Simulation summary

Compound; Symmetry; Theory; Remark; Mean electron mass [m_e]
monoclinic Cu2ZnSnO4; C2/m, no. 12; GGA-PBEsol; -; 0.47
triclinic BiSb5O8S; P1, no. 1; optPBE-vdW; -; 0.63
Mg2Ag2Ga2Se3S3; P1; optPBE-vdW; -; 0.14
monoclinic Ag2CdGeTe2Se2; C2, no. 5; r²SCAN; doubtful: the gap is so narrow that the bands may be inverted; 0.05
AgBSe2; C2/c; r²SCAN; -; 0.60
monoclinic Mg4BiSbN6; Cm, no. 8; r²SCAN; -; 0.22
Cu2CaCl4; P-42m; GGA-PBEsol; -; 0.37
tetragonal SnSiS4; I-4, no. 82; AM05; doubtful; 0.48
orthorhombic Al3As2Sb; Cmc21, no. 36; GGA-PBEsol; -; 0.18
Ba2ScTaO6; P4/mmm; SOGGA; -; 0.57
trigonal Al6As5Sb; P3m1, no. 156; DFT-LDA; -; 0.15
orthorhombic Ag3Cl2At; Imm2, no. 44; PBEsol+SOC; -; 0.13
rhombohedral CaZrO3; R-3, no. 148; MS-PBEl; -; 2.01
monoclinic Y2BiSbS6; Pm, no. 6; r²SCAN; -; 0.71
trigonal CdTiTeO6; P312, no. 149; r²SCAN; -; 0.52
tetragonal AgBiF4; I41/amd, no. 141; r²SCAN; -; 1.13
monoclinic WMo2S5Te; Cm, no. 8; r²SCAN; -; 0.64
cubic CaGeF6; Fm-3m, no. 225; DFT-LDA; -; 0.66
rhombohedral MgLa2HfO6; R3, no. 146; GGA-PBEsol; -; 2.48
trigonal MgGeSe2; P-3m1, no. 164; r²SCAN; -; 0.17
monoclinic CuSbS4; C2/c, no. 15; AK13; doubtful; 1.27
tetragonal Ca2ZnWO6; I4/m, no. 87; WC; doubtful; 2.27
trigonal BaCd2O3; P-3m1, no. 164; WC; -; 0.22
rhombohedral CdZn4S5; R3m, no. 160; r2SCAN+SOC; -; 0.19